Task: estimate the DFT (r2SCAN) result for an O atom (bonded to 4 In; 3.79 Å from the defect) at interstitial H (charge +1; as a hydroxyl; nearest metals In at 2.6 Å, In at 2.6 Å, In at 2.6 Å, In at 2.7 Å and Zn at 2.8 Å) in amorphous In-Zn oxide (In:Zn = 2:1) (remark: not checked against measurements; a learned potential made the glass; includes a lasting rearrangement of the glass; without the cell's charged background, about 0.2 eV higher per unit of positive charge; with the core hole its sign may differ).
Answer: initial-state O 1s binding-energy shift (relative to its element's mean in the defect-free film) 0.16 eV and initial-state O 1s binding-energy shift (relative to the same atom without the defect) 0.02 eV

Task: estimate the PBEsol ΔSCF on r2SCAN+rVV10 geometries result for a surface O atom (bonded to H and In, and to In of the adsorbate; 0.4 Å above the adsorbate-free surface's top heavy atom) beside intact adsorbed (3-dimethylaminopropyl)dimethylindium on InGaZnO4 (amorphous, 6.9 surface OH per nm²) (adsorbate coverage of 0.86 per nm²) (remark: its lab check passed, but had no case like this; one small patch, and a learned potential made the glass; the surface is metastable, as it has a lower form; partly dissociated, with a bond stretched by over 18%; a bond of the surface opens).
Answer: core-level O 1s binding energy (from the vacuum level of the adsorbate-free surface, calibrated to one measured line) 536.13 eV and core-level O 1s binding-energy shift (relative to the substrate's own line) 1.48 eV

Q: What does HSE06 (partly with r2SCAN force constants) + T-matrix and Boltzmann transport give for a Br dopant on an O site in B4 ZnO (charge state +1, free-carrier scattering neglected, defect concentration 1 × 10²⁰ cm⁻³) (remark: the same calculation in r2SCAN missed its lab check on dopants that give free carriers; the defect's scattering is probably a little low)?
A: The mean phonon-defect scattering rate from the force-constant change alone (1.5 THz) is 1.5 ns⁻¹, the mean phonon-defect scattering rate from the force-constant change alone (2 THz) is 13 ns⁻¹, the mean phonon-defect scattering rate from the force-constant change alone (3 THz) is 61 ns⁻¹ and the mean phonon-defect scattering rate from the force-constant change alone (4 THz) is 59 ns⁻¹.

Q: What does DFT (r2SCAN) give for an O atom (bonded to 3 In; to 3 In and 1 Zn without the defect; 3.31 Å from the defect) at an O vacancy (charge +2; the missing O was bonded to 3 In and 1 Zn; nearest metals Zn at 2.1 Å, In at 2.2 Å, In at 2.4 Å, In at 2.6 Å and In at 3.5 Å) in amorphous In-Ga-Zn-O (In:Ga:Zn = 2:1:3) (remark: such values missed their lab check; a learned potential made the glass; includes a lasting rearrangement of the glass)?
A: The quadrupole coupling C_Q of ¹⁷O is 4.39 MHz and the field-gradient asymmetry η is 0.48.

Q: What does transition-state theory on RPBE with PBEsol's prefactor give for a single adsorbed Ru atom at a B step on Ru(0001) with a triangular microfacet and an ordered Ta in every third edge site (remark: the same calculation in r2SCAN+rVV10 missed its lab check on barriers; the added element's arrangement is assumed; the prefactor is assumed, and may be tenfold off)?
A: The rate per path of descending the step by exchange (25 °C) is 36 s⁻¹, the rate per path of descending the step by exchange (100 °C) is 5900 s⁻¹, the rate per path of descending the step by exchange (250 °C) is 2e+06 s⁻¹ and the rate per path of descending the step by exchange (400 °C) is 5e+07 s⁻¹.

Q: What does hybrid DFT (HSE06) give for Si adsorbed on free-standing monolayer 1T-SnS2 (remark: depends on the cell's size; at one charge the adatom has sunk in, nearly as a split interstitial; the same atoms are lower as another defect; such values missed their lab check)?
A: The transition level above valence band (0/-1) is 2.55 eV, the transition level below conduction band (0/-1) is -0.02 eV and the transition level relative to the vacuum level (0/-1) is -4.90 eV.

Q: What does LC-ωPBE-D3(BJ)/SMD//B3LYP-D4 give for the aqueous cleavage of the Si-O bond of Si-OH at a corner of the cube Si8O12, whose other corners bear H (a cluster model of SiO2) by HF2⁻ (3 further explicit waters, etchant at 1 mol/L, associative path) (remark: this method missed its lab check)?
A: The Gibbs energy of the product complex relative to the separated reactants (25 °C) is 42.4 kJ/mol.

Q: What does harmonic transition-state theory on RPBE//rev-vdW-DF2 give for SiCl4* ⟶ SiCl3* + Cl* on a 8.7 nm⁻² Cl-precovered, Si-terminated NiSi2(111) surface (simulation cell of 1.15 nm² in the surface plane) (remark: the surface itself rearranges; the barrier may be too high, as the path starts above the reactants' lowest state; the layer rearranges into a higher form than its reference, and a lower one may exist; the barrier may be too low, as DFT didn't follow the whole path; may be too fast, as any rise to the separated fragments isn't counted; the reactant is unbound in this method, so this means little)?
A: The log10 of the forward rate constant in s⁻¹ (200 °C) is -28.2, the log10 of the forward rate constant in s⁻¹ (300 °C) is -21.1 and the log10 of the forward rate constant in s⁻¹ (400 °C) is -16.0.

Task: estimate the DD-r2SCAN result for a Sb antisite on the Ga site in zincblende GaSb (net magnetization 1 μB (q = +1), 0 μB (q = 0)).
Answer: mass-weighted displacement ΔQ between the charge states (+1/0) 2.00 amu^½ Å and largest displacement of an atom between the charge states (+1/0) 0.06 Å

Q: What does hybrid DFT (HSE06) give for interstitial O near the interface of amorphous HfO2 on amorphous InGa3Zn2O8 (0.1 Å into the amorphous HfO2 from interface 2, bonded to 1 Hf + 2 O at charge +2, bonded to 2 Hf + 1 In at charge -2) (remark: one site in one model; not converged with the cell's size; this method missed its lab check; includes rebonding)?
A: The mass-weighted displacement ΔQ between the charge states (0/-2) is 23.3 amu^½ Å.

Task: estimate the DFT (r2SCAN) result for an O atom (bonded to 3 Ga; 3.01 Å from the defect) at interstitial H (charge -1; as a hydroxyl; nearest metals Zn at 2.6 Å, Ga at 2.6 Å, Zn at 2.7 Å, Zn at 2.8 Å and Ga at 2.9 Å) in amorphous gallium zinc oxide with an atomic Ga:Zn ratio of 1:1 (remark: not checked against measurements; a learned potential made the glass; metals trap two of the electrons; without the cell's charged background, about 0.2 eV higher per unit of positive charge; with the core hole its sign may differ).
Answer: initial-state O 1s binding-energy shift (relative to its element's mean in the defect-free film) -0.21 eV and initial-state O 1s binding-energy shift (relative to the same atom without the defect) -0.25 eV

Task: estimate the RPBE-D3(0) on r2SCAN+rVV10 geometries result for one hydrogen atom on free-standing monolayer hexagonal BN with a B monovacancy whose 3 surrounding atoms are replaced by O (remark: barely checked against measurements).
Answer: binding energy (at its deepest site, against the free atom, positive if bound) 0.04 eV, energy relative to ½ H2 (at its deepest site) 2.24 eV and energy relative to an adatom on the pristine sheet (at its deepest site) 0.01 eV

Q: What does RPBE give for interstitial B at the Σ9 (221)[1-10] symmetric tilt grain boundary in fluorite CoSi2 (1 solute atom per 1.27 nm²) (remark: not checked against measurements; it's nearly two separate defects in one place; on the faces it's nearly two separate defects)?
A: The Rice-Wang change in the work of separation per solute atom (negative if embrittling) (solute left where the cleavage finds it) is -0.23 eV.

Q: What does hybrid DFT (HSE06) give for an interstitial Au atom in argutite (GeO2) (atoms exchanged with reservoirs of the pure elements) (remark: a lower state may be missing; not checked against measurements)?
A: The formation energy with Fermi level in mid gap is 8.13 eV, the most stable charge with Fermi level in mid gap is 2 e, the formation energy with Fermi level at valence band top (charge +4) is 2.49 eV, the formation energy with Fermi level at valence band top (charge +3) is 3.17 eV, the formation energy with Fermi level at valence band top (charge +2) is 4.36 eV and the formation energy with Fermi level at valence band top (charge +1) is 6.47 eV.

Q: What does detailed balance with unit sticking on RPBE//rev-vdW-DF2 give for atomic Br adsorbed on Sc/Si-terminated ScSi(010) (axes c < a < b) (remark: the same calculation in rev-vdW-DF2 missed its lab check on binding energies)?
A: The log10 of the desorption rate constant in s⁻¹ (200 °C) is -28.1, the log10 of the desorption rate constant in s⁻¹ (300 °C) is -20.8 and the log10 of the desorption rate constant in s⁻¹ (400 °C) is -15.7.

Q: What does RPBE give for diffusion of the pair of substitutional S and a vacancy on Al sites along the Σ5 (310)[001] symmetric tilt grain boundary in CsCl-type IrAl (remark: not checked against measurements; a path might leave an antisite behind)?
A: The migration barrier (along [1-30]) is 4.32 eV, the migration barrier in the easiest direction minus the bulk's is -0.25 eV and the migration barrier in the easiest direction minus the bulk's, plus the segregation energy is -2.13 eV.

Task: estimate the r2SCAN on r2SCAN+rVV10 geometries result for a surface Cu atom (bonded to 7 Cu, and to Cl and Mo of the adsorbate; 0.1 Å above the adsorbate-free surface's top heavy atom; one of 4 alike) beside the adsorbed product of the step MoCl5 → MoCl4* + Cl* on adsorbate-free Cu(110) (adsorbate coverage of 0.93 per nm²) (remark: the product may have lower forms).
Answer: Bader charge of Cu (ground state) 0.17 e, Bader charge of Cu (with the core hole, counting its charge) 0.67 e and range of the initial-state Cu 2p3/2 shifts over the like atoms (highest less lowest) 0.10 eV

Q: What does PBEsol ΔSCF on r2SCAN geometries give for a Be dopant on an Al site neighboring an O dopant on an As site in zincblende AlAs (charge 0, atom: Be with 3 As at 2.21 Å, part of the defect) (remark: such values missed their lab check, which had only other elements; one k-point can split like atoms by about 0.3 eV)?
A: The core-level Be 1s binding-energy shift (relative to Be on Al's site at charge -1) is 0.74 eV.

Q: What does optB86b-vdW on r2SCAN geometries give for an Ir dopant on a Ti site in hexagonal Si3 Ti5 [No. 193] (most favorable crystallographically distinct site) (remark: not checked against measurements)?
A: The solution energy (against bulk Ir and bulk Ti) is 0.05 eV.

Task: estimate the DFT (PBEsol) result for the band of the antisymmetric Sn-O stretch of O bonded to Mo and three Sn (mixed with the Sn-O stretch of O bonded to Mo and Sn; the lower in wavenumber of 2 such; one mode per cell) at the reacting site after the step MoO2Cl2 → MoO2Cl* + Cl* on bare rutile SnO2(110) (1.3 nm² cell) (remark: not checked against measurements; the product may have lower forms; rough, from few k-points).
Answer: infrared intensity (per cell, summed over both in-plane directions) 120 km/mol

Q: What does r2SCAN + one-dimensional multiphonon theory with HSE06 coupling give for a Ge substitutional neighboring a Zn substitutional in diamond cubic Si [No. 227] (net magnetization 1 μB (q = -1), 0 μB (q = -2)) (remark: such values missed their lab check badly, and real capture can be far faster)?
A: The direct multiphonon capture cross-section at 300 K (electron capture at charge -1) is 2.1e-18 cm².

Q: What does DFT (LDA) give for polar orthorhombic (Pca21) Hf0.5Zr0.5O2 with Sr on 3.12% of the cation sites and compensating vacancies on 1.56% of the O sites ((111) thin film, in-plane biaxial strain +2%, one Zr16Hf15SrO63 quasirandom supercell, homogeneous ferroelectric switching along the Pbcm path in which O²⁻ penetrates the cation planes) (remark: the same calculation in r2SCAN+rVV10 missed its lab check; real films switch at far lower fields)?
A: The intrinsic coercive field from the path's steepest slope (forward) is 19.9 MV/cm and the intrinsic coercive field from the path's steepest slope (backward) is 17.2 MV/cm.

Task: estimate the r2SCAN with half a core hole result for an O atom (neighbours Zn at 2.00 Å (which has 4 O), Zn at 2.00 Å (4 O), Zn at 2.09 Å (4 O), In at 2.16 Å (5 O); 3.21 Å from the defect) at an O vacancy (charge 0; the missing O was bonded to 2 In and 2 Zn; nearest metals In at 1.5 Å, In at 2.0 Å, Zn at 2.5 Å, Zn at 2.9 Å and Zn at 3.0 Å) in amorphous indium zinc oxide with an atomic In:Zn ratio of 1:3 (remark: such values missed their lab check; a learned potential made the glass; includes a lasting rearrangement of the glass).
Answer: shift of the onset of the O K-edge absorption (relative to the same atom without the defect) 0.27 eV and shift of the centroid of the O K-edge absorption (relative to the same atom without the defect) -0.08 eV

Task: estimate the HISS result for an O vacancy with added SH near the a-SiO2/a-InGaZnO4 interface (0.8 Å deep in a-InGaZnO4, measured from interface 1) (remark: one site in one model; a metastable level in HSE06; the glass itself may hold the carrier; the passivant doesn't stay bonded at the defect; includes a wider rearrangement of the stack; an unsure charge correction; the same calculation in HSE06 missed its lab check).
Answer: transition level above valence band of amorphous InGaZnO4 (+5/+4) 3.33 eV and transition level above valence band of amorphous InGaZnO4 (+3/+2) 2.72 eV

Q: What does PBEsol ΔSCF on r2SCAN geometries give for In on Hf's site next to Si on Hf's site in monoclinic HfO2 [P21/c] (charge -1, atom: Si with 4 O at 1.63 to 1.71 Å, part of the defect) (remark: such values missed their lab check; the frozen core may make Si's shifts 10 to 20% too large)?
A: The core-level Si 2p binding-energy shift (relative to Si on Hf's site at charge 0) is -0.29 eV.

Q: What does DFT (r2SCAN) give for a Mg dopant on a Ti site neighboring an interstitial H atom in rutile TiO2 [No. 136] (defect charge -1, C1 point symmetry) (remark: the perfect host has unstable modes in r2SCAN)?
A: The bond length H-O (at the defect) is 0.975 Å, the distance H···O (to the nearest acceptor that the defect's H faces) is 2.092 Å and the net spin moment is 0 μB.

Task: estimate the B3LYP-D4/C-PCM result for the intermediate in the aqueous cleavage of the Si-C bond of SiF3-C2H5 (a cluster model of a low-k film, as made or after a plasma) by OH⁻ (3 further explicit waters, etchant at 1 mol/L, associative path; at this point: adduct).
Answer: Si-C distance (bond to the leaving group) 1.875 Å, Si-O distance (new bond) 1.691 Å and angle between the new bond and the bond to the leaving group 123 degrees

Q: What does DD-PBE0 on HSE06 geometries give for C on B's site next to a vacancy of B in h-BN [P63/mmc] (at the measured lattice, charge 0, spin 1, about Cs symmetry, nucleus: N with 1 C at 1.30 Å and 1 B at 1.45 Å, 2.77 Å from the atom with the most spin) (remark: not fully relaxed)?
A: The isotropic ¹⁴N hyperfine coupling a is 37.3 MHz, the axial ¹⁴N hyperfine coupling b (A∥ = a + 2b) is 5.41 MHz, the quadrupole coupling eQVzz/h of ¹⁴N is -2.52 MHz and the net spin on the atom (in its Voronoi cell) is 0.212 electrons.

Task: estimate the DFT (r2SCAN) result for InP (F-43m) with Pb on 3.12% of the In sites (6.1×10²⁰ cm⁻³) (periodic array of neutral dopants, at the undoped r2SCAN+rVV10 lattice, no spin-orbit coupling) (remark: not checked against measurements; its carriers are neither clearly free nor bound).
Answer: band velocity relative to the undoped band's (corrected for the array's band folding, conduction band, at the level that one electron per dopant would reach) 0.96, spectral weight kept by the unfolded band (conduction band, at the level that one electron per dopant would reach) 85 %, share of the band on Pb (conduction band, at the level that one electron per dopant would reach) 1.0 % and share of the band on the replaced atom before doping (conduction band, at the level that one electron per dopant would reach) 1.9 %

Q: What does r2SCAN ΔSCF on r2SCAN+rVV10 geometries give for a surface In atom (bonded to 5 O, and to N of the adsorbate; 1.3 Å below the adsorbate-free surface's top heavy atom) beside the adsorbed product of the step O-H* + SiH2(NEt2)2 → O-SiH2(NEt2)* + HNEt2 on bixbyite-phase In2O3(111) after hydroxylation, with 3.4 OH/nm² in bridging positions (adsorbate coverage of 0.56 per nm²) (remark: its lab check passed, but had no case like this; the product may have lower forms)?
A: The core-level In 3d5/2 binding-energy shift (relative to the substrate's own line) is 0.20 eV, the initial-state part of the In 3d5/2 shift (relative to the substrate's own line) is 0.21 eV and the final-state (screening) part of the In 3d5/2 shift (relative to the substrate's own line) is -0.01 eV.

Task: estimate the binary-encounter-Bethe (BEB) theory on G0W0 levels//ωB97X-D3(BJ) result for gaseous MoCl2Br (name: bromodichloromolybdenum) (remark: not checked against measurements).
Answer: total electron-impact ionization cross section at 70 eV 16.1 Å², total electron-impact ionization cross section at 100 eV 15.4 Å², total electron-impact ionization cross section at 200 eV 11.8 Å², total electron-impact ionization cross section at 500 eV 6.78 Å² and total electron-impact ionization cross section at 1000 eV 4.07 Å²

Q: What does HSE06 ΔSCF on r2SCAN geometries give for an O atom (of a hydroxyl; neighbours Zn at 1.99 Å (which has 4 O), In at 2.27 Å (6 O), In at 2.36 Å (6 O); H at 0.967 Å; 0.97 Å from the defect) at interstitial H (charge +1; as a hydroxyl; nearest metals Zn at 2.4 Å, In at 2.6 Å, In at 2.7 Å, Zn at 2.9 Å and Zn at 3.0 Å) in amorphous In-Ga-Zn-O (In:Ga:Zn = 1:1:2) (remark: a learned potential made the glass; without the cell's charged background, about 0.2 eV higher per unit of positive charge)?
A: The core-level O 1s binding-energy shift (relative to its element's mean in the defect-free film) is 1.81 eV.